formula	symmetry	method	result	experimental value
Rb2Te2Br	I4/mmm, no. 139	GGA-PBEsol	density ρ 4.51 g cm⁻³; electronic density of states at the Fermi level N(EF) 0.17 per eV per atom	-
Sr3PbO4	Fmm2, no. 42	r²SCAN	density ρ 6.35 g cm⁻³; formation energy with respect to competing phases 11 meV/atom; energy of cohesion 4.98 eV atom⁻¹	-
LaMgIr	P-62m, no. 189	r²SCAN	density ρ 8.76 g cm⁻³; energy of cohesion 4.90 eV atom⁻¹; electronic density of states at the Fermi level N(EF) 0.533 per eV per atom	-
ErTaO4	P2/c	r²SCAN	density ρ 9.50 g cm⁻³; formation energy with respect to competing phases -65 meV/atom	-
Cs2AgBiCl6 double perovskite	Fm-3m	r2SCAN+rVV10	density ρ 4.29 g cm⁻³; formation energy with respect to competing phases -18 meV/atom; energy of cohesion 3.16 eV atom⁻¹	-
ZrTi	P-6m2, no. 187	r²SCAN	density ρ 5.63 g cm⁻³; formation energy with respect to competing phases 48 meV/atom; energy of cohesion 5.14 eV atom⁻¹; electronic density of states at the Fermi level N(EF) 0.89 per eV per atom	-
PdAsSe	P213, no. 198	r2SCAN+rVV10	density ρ 7.56 g cm⁻³; formation energy with respect to competing phases -55 meV/atom; energy of cohesion 3.80 eV atom⁻¹; electronic density of states at the Fermi level N(EF) 0.51 per eV per atom	PdAsSe (kalungaite, Pa-3): density = 7.59 g/cm³ (calculated from X-ray cell, natural mineral)
KBe4As3	P4/mmm, no. 123	r²SCAN	density ρ 3.57 g cm⁻³; formation energy with respect to competing phases -39 meV/atom	-